{"compound": "MgPd3Sc2", "space_group": "P4/mmm, #123", "system": "uniaxial strain ∥ [110]: +3.6%", "method": "r²SCAN", "⟨ε⊥⟩ [%]": -1.093}
{"compound": "chalcopyrite ZnSnN2", "space_group": "I-42d", "system": "-1% uniaxial strain along [001]", "method": "r²SCAN", "⟨ε⊥⟩ [%]": 0.405}